[DFT-r2SCAN] monoclinic LiUBO5 (P2_1/c), neutral vacancy on the O sublattice (V_O) (site 2 of 5), 32-atom cell, from the pure elements (remark: doubtful: it includes the strain energy of another functional's geometry): defect formation enthalpy ΔH_f = 4.15 eV
[SevenNet-0 (machine-learned potential)] K4Ta3BiO12 (Im-3m), neutral Ta vacancy, 40-atom cell, from the pure elements: defect formation enthalpy ΔH_f = 16.78 eV